β-Si$_3$N$_4$(0001) surface bearing 6.0 NH$_2$ and 6.0 NH per nm², with 0.7 HCl per nm² adsorbed, reaction HCl(g) → HCl(surface, split or whole), surface unit cell of 1.50 nm² by HSE06//r2SCAN+rVV10 (remark: not checked against measurements) → mean energy change of the reaction on going from zero to this coverage -0.76 eV